barium palladium sulfide BaPd<sub>2</sub>S<sub>4</sub> [P2<sub>1</sub>/m], (10-2) surface / r²SCAN+rVV10 / surface formation energy: 0.81 J/m²
Zr<sub>5</sub>Cu<sub>6</sub> intermetallic [Cmmm], (081) surface / r²SCAN / surface formation energy: 1.64 J/m²
pyrochlore Ti<sub>2</sub>Gd<sub>2</sub>O<sub>7</sub>, (110) surface / r²SCAN / surface formation energy: 1.05 J/m²
Sc5TeSe5 [C2/m], (20-1) surface / r²SCAN / surface formation energy: 0.48 J/m²
titanium tungsten boride TiWB [Cmcm], (150) surface / r²SCAN / surface formation energy: 3.21 J/m²
InSbS [C2/m], (100) surface / r²SCAN+rVV10 / surface formation energy: 0.16 J/m²
lutetium indium oxide Lu<sub>3</sub>In<sub>5</sub>O<sub>12</sub> [Ia-3d], (110) surface / r²SCAN / surface formation energy: 1.46 J/m²
NbMo<sub>4</sub> intermetallic [C2/m], (001) surface / r²SCAN / surface formation energy: 3.16 J/m²